1. vanadium nitride (P6<sub>3</sub>mc): DFT-PBEsol (remark: doubtful) density of states within about 0.2 eV of the Fermi energy 0.472 states/eV per atom, mean carrier speed at the Fermi energy 2.294 10⁵ m/s
2. GaGeSiO<sub>6</sub> (P2): DFT-PBEsol density of states within about 0.2 eV of the Fermi energy 0.849 states/eV per atom
3. CuIr (P4/mmm): DFT-PBEsol density of states within about 0.2 eV of the Fermi energy 1.494 states/eV per atom, mean carrier speed at the Fermi energy 3.425 10⁵ m/s, Hill-averaged shear modulus G<sub>H</sub> 82.11 GPa, Young's modulus E in the Hill approximation 222.9 GPa, c<sub>11</sub> 405.1 GPa, c<sub>12</sub> 205.2 GPa
4. CuCo (P-6m2): DFT-PBE density of states within about 0.2 eV of the Fermi energy 0.981 states/eV per atom, mean carrier speed at the Fermi energy 3.255 10⁵ m/s, spin polarisation in the vicinity of the Fermi level -65.86 %, largest local spin magnetic moment μ<sub>spin</sub> 1.562 Bohr magnetons
5. AlGaCr<sub>4</sub>C<sub>2</sub> (P-6m2), (0001) in-plane biaxial strain of -0.5%: DFT-PBEsol density of states within about 0.2 eV of the Fermi energy 0.814 states/eV per atom
6. HfZrN2 (P4/mmm), -3% biaxial strain in the (001) plane: DFT-PBEsol density of states within about 0.2 eV of the Fermi energy 0.292 states/eV per atom, mean carrier speed at the Fermi energy 10.30 10⁵ m/s, strain energy per atom 49.10 meV/atom, mean in-plane normal stress in the tension-positive convention -24.25 GPa
7. thallium monoselenide (P6<sub>3</sub>/mmc), (0001) in-plane biaxial strain of +1%: DFT-PBE density of states within about 0.2 eV of the Fermi energy 0.556 states/eV per atom, mean carrier speed at the Fermi energy 5.326 10⁵ m/s, mean in-plane normal stress in the tension-positive convention 0.428 GPa
8. Pb<sub>3</sub>SiGe<sub>4</sub> (P3m1), ε_[1-100] = -0.75%, uniaxial: DFT-PBEsol density of states within about 0.2 eV of the Fermi energy 0.163 states/eV per atom, strain energy per atom 0.339 meV/atom, stress along the uniaxial loading direction (positive for tension) -0.490 GPa
9. SnNa (P4/mmm): LDA+SOC density of states within about 0.2 eV of the Fermi energy 0.448 states/eV per atom, mean carrier speed at the Fermi energy 9.585 10⁵ m/s
10. GaPt<sub>2</sub>Sb (Pmn2<sub>1</sub>), (001) in-plane biaxial strain of +2.4%: RPBE density of states within about 0.2 eV of the Fermi energy 0.267 states/eV per atom
11. Ta<sub>5</sub>Nb (Cmmm), constrained to the NbMo<sub>5</sub> lattice: DFT (LDA) density of states within about 0.2 eV of the Fermi energy 1.136 states/eV per atom
12. LiInAuSn (F-43m): DFT-PBEsol density of states within about 0.2 eV of the Fermi energy 0.449 states/eV per atom, mean carrier speed at the Fermi energy 8.716 10⁵ m/s
13. Si<sub>3</sub>CSn<sub>2</sub> (P3m1), +4.5% biaxial strain parallel to (0001), zero out-of-plane strain: rev-vdW-DF2 density of states within about 0.2 eV of the Fermi energy 0.094 states/eV per atom, strain energy per atom 42.88 meV/atom, mean in-plane normal stress in the tension-positive convention 6.631 GPa
14. AlCuPt<sub>2</sub> (P4/mmm): r²SCAN+rVV10 density of states within about 0.2 eV of the Fermi energy 0.185 states/eV per atom, mean carrier speed at the Fermi energy 6.343 10⁵ m/s
15. VReSTe3 (P3m1), at 1 GPa: DFT (LDA) density of states within about 0.2 eV of the Fermi energy 0.989 states/eV per atom
16. Ir<sub>4</sub>YSrC<sub>4</sub> (F222): DFT-PBEsol density of states within about 0.2 eV of the Fermi energy 0.441 states/eV per atom
17. WMoIrPt (Pmm2), +2% uniaxial strain along [001], other dimensions held: DFT-PBE density of states within about 0.2 eV of the Fermi energy 0.533 states/eV per atom, mean carrier speed at the Fermi energy 5.126 10⁵ m/s, strain energy per atom 9.750 meV/atom, stress along the uniaxial loading direction (positive for tension) 9.884 GPa
18. Al<sub>3</sub>Pd<sub>3</sub>Sc<sub>2</sub> (P-4m2), (001) in-plane biaxial strain of +1.5%: DFT-r2SCAN density of states within about 0.2 eV of the Fermi energy 0.730 states/eV per atom, strain energy per atom 3.575 meV/atom, mean in-plane normal stress in the tension-positive convention 2.002 GPa
19. TaWS2Se2 (P3m1), at 1.5 GPa: vdW-DF-C09 density of states within about 0.2 eV of the Fermi energy 0.432 states/eV per atom
20. Zr2InC MAX phase (P63/mmc), -3% biaxial strain in the (0001) plane: DFT-r2SCAN density of states within about 0.2 eV of the Fermi energy 0.274 states/eV per atom, strain energy per atom 32.84 meV/atom, mean in-plane normal stress in the tension-positive convention -9.881 GPa
21. fcc calcium: DFT (LDA) (remark: doubtful: the average over energy may be far from the value at the Fermi level itself, and can even change the other way) density of states within about 0.2 eV of the Fermi energy 1.250 states/eV per atom
22. rhombohedral lithium nickel oxide, (0001) in-plane biaxial strain of +1.6%: DFT-PBEsol density of states within about 0.2 eV of the Fermi energy 0.585 states/eV per atom, mean carrier speed at the Fermi energy 1.592 10⁵ m/s, spin polarisation in the vicinity of the Fermi level 99.83 %, largest local spin magnetic moment μ<sub>spin</sub> 0.736 Bohr magnetons, strain energy per atom 4.054 meV/atom, mean in-plane normal stress in the tension-positive convention 5.219 GPa
23. CuH<sub>2</sub> (P4<sub>2</sub>/mnm): DFT (LDA) density of states within about 0.2 eV of the Fermi energy 0.152 states/eV per atom
24. WZrSi<sub>2</sub> (Pmmm), under 9 GPa: DFT-r2SCAN density of states within about 0.2 eV of the Fermi energy 0.508 states/eV per atom, mean carrier speed at the Fermi energy 5.822 10⁵ m/s
25. CrTiCSi (R3m), ε_[0001] = -4.5%, uniaxial: rSCAN density of states within about 0.2 eV of the Fermi energy 0.702 states/eV per atom, mean carrier speed at the Fermi energy 2.386 10⁵ m/s
26. SbVSe4, sheet: DFT-PBEsol density of states within about 0.2 eV of the Fermi energy 0.509 states/eV per atom, largest local spin magnetic moment μ<sub>spin</sub> 0.324 Bohr magnetons
27. Fe4Pt (R-3m): DFT-PBE density of states within about 0.2 eV of the Fermi energy 0.745 states/eV per atom, spin polarisation in the vicinity of the Fermi level -55.24 %, largest local spin magnetic moment μ<sub>spin</sub> 2.734 Bohr magnetons
28. ZnPbSSe (P-6m2): rev-vdW-DF2 (remark: doubtful) density of states within about 0.2 eV of the Fermi energy 0.295 states/eV per atom
29. bct indium, under 1 GPa: DFT-r2SCAN density of states within about 0.2 eV of the Fermi energy 0.414 states/eV per atom, mean carrier speed at the Fermi energy 15.95 10⁵ m/s
30. PtRu<sub>3</sub> (P-6m2), (0001) in-plane biaxial strain of -0.5%: DFT-PBE density of states within about 0.2 eV of the Fermi energy 1.040 states/eV per atom
31. CdAgHf<sub>2</sub> (P4mm): DFT-PBEsol density of states within about 0.2 eV of the Fermi energy 0.380 states/eV per atom, mean carrier speed at the Fermi energy 5.256 10⁵ m/s, Hill-averaged shear modulus G<sub>H</sub> 51.63 GPa, Young's modulus E in the Hill approximation 135.0 GPa, c<sub>11</sub> 191.0 GPa, c<sub>12</sub> 57.57 GPa
32. Cu5NiSn2 (Pm): LAK density of states within about 0.2 eV of the Fermi energy 0.316 states/eV per atom